Simulation summary

- a shorted capacitor of wurtzite Al0.67Sc0.33N (0001) on Pt(111) and under Zr-ended ZrN(111), 8 cation planes thick, ordered alloy with zigzag chains of the rarer cation, fcc Pt and rock-salt ZrN strained to fit the film, abrupt single-domain model, polarized away from the top interface: LDA on r2SCAN+rVV10 geometries (remark: the same calculation in HSE06 missed its lab check) Schottky barrier for electrons Φ_Bn (P away from the contact) 0.75 eV, Schottky barrier for electrons Φ_Bn (P toward the contact) 1.87 eV, Φ_p (P pointing away from the interface) 2.10 eV, Φ_p (P pointing toward the interface) 0.98 eV
- zircon-type ZrSiO4, interstitial Ti atom (Ti_i): hybrid DFT (HSE06) (remark: a lower state may be missing; this method missed its lab check on levels) emission FWHM at room temperature for hole capture in charge state +2 0.69 eV
- B impurity in the (111) Σ7 twist grain boundary of FCC Cu, one solute atom per 1.16 nm²: DFT (r2SCAN) (remark: not checked against measurements) solute segregation energy at the fracture surface, lowest-energy site of both surfaces, relative to an interstitial site in bulk Cu (negative means attraction to the surface) -0.34 eV
- wurtzite aluminum nitride (No. 186), Li substituting for Al (Li_Al), charge 0, spin 1, about Cs symmetry, nucleus: N with 3 Al at 1.89 to 1.91 Å and 1 Li at 2.20 Å, with the most spin, mean of 2 alike: hybrid DFT (HSE06) ¹⁴N isotropic hyperfine coupling constant 10.2 MHz, ¹⁴N anisotropic hyperfine constant b (A∥ = a + 2b) 17.1 MHz, C_Q(¹⁴N) 5.43 MHz, η_EFG 0.03, Voronoi spin population of the atom 0.736 electrons, s-orbital spin population in the atom's PAW sphere 0.017 electrons